DFT results

According to r2SCAN, neutral Vac_N in hexagonal Ta5N6 (P63/mcm) (referenced to elemental N) (remark: not checked against measurements; the real crystal is probably full of vacancies, unlike this ideal one) has an E_form of 2.5 eV.